At the HSE06 level, a substitutional cadmium impurity at the titanium site in tetragonal SrTiO3 (space group I4/mcm) (charge -1, spin 1/2, about C1 symmetry, nucleus: Sr with 11 O at 2.45 to 2.96 Å, 2.81 Å from the atom with the most spin) (remark: this charge is never the stable one; some of the distortion may be the host's own) shows a nuclear quadrupole coupling constant of ⁸⁷Sr of -32.3 MHz, an EFG asymmetry (Vxx − Vyy)/Vzz of 0.13, a Voronoi atomic spin population ρ of -0.004 electrons, a Ns↑ − Ns↓ in the atom's PAW sphere of -0.002 electrons and a d-orbital spin population in the atom's PAW sphere of -0.004 electrons.